{"compound": "reaction GaFCl(g) + e⁻ → GaCl⁺(g) + F⁻(g) + e⁻", "method": "CCSD(T)//ωB97X-D3(BJ)", "remark": "not checked against measurements", "thermodynamic energy threshold E_thr at 0 K [eV]": 9.67}
{"compound": "reaction GaHFCl(g) + e⁻ → GaFCl⁺(g) + H⁻(g) + e⁻", "method": "r²SCAN-D4//ωB97X-D3(BJ)", "remark": "not checked against measurements", "thermodynamic energy threshold E_thr at 0 K [eV]": 11.31}
{"compound": "gas-phase ion-pair formation e⁻ + SnF4(NCMe) → SnF4⁻ + MeCN⁺ + e⁻", "system": "NCMe: acetonitrile", "method": "ωB97M-V//ωB97X-D3(BJ)", "remark": "not checked against measurements", "thermodynamic energy threshold E_thr at 0 K [eV]": 10.15}
{"compound": "dissociative electron attachment to gas-phase MoF2Cl2 yielding Cl⁻ and MoF2Cl", "method": "r²SCAN-D4//ωB97X-D3(BJ)", "remark": "not checked against measurements", "thermodynamic energy threshold E_thr at 0 K [eV]": 0.00}
{"compound": "the gas-phase dissociative electron attachment e⁻ + GeMeI → GeI + CH3⁻", "method": "CCSD(T)//ωB97X-D3(BJ)", "remark": "not checked against measurements", "thermodynamic energy threshold E_thr at 0 K [eV]": 2.56}
{"compound": "gas-phase dissociative ionization e⁻ + GeMe3(OMe) → GeMe3⁺ + OCH3 + 2 e⁻", "method": "r²SCAN-D4//ωB97X-D3(BJ)", "remark": "not checked against measurements", "thermodynamic energy threshold E_thr at 0 K [eV]": 10.11}
{"compound": "gas-phase reaction e + TiF(NH2) → NH2⁺ + TiF + 2e", "method": "B2GP-PLYP-D3(BJ)//ωB97X-D3(BJ)", "remark": "not checked against measurements", "thermodynamic energy threshold E_thr at 0 K [eV]": 15.13}
{"compound": "the gas-phase dissociative ionization e⁻ + Ru(C2Me2)(CO)3 → Ru(CO)3 + MeC≡CMe⁺ + 2 e⁻", "system": "C2Me2: 2-butyne", "method": "r²SCAN-D4//ωB97X-D3(BJ)", "remark": "not checked against measurements", "thermodynamic energy threshold E_thr at 0 K [eV]": 11.04}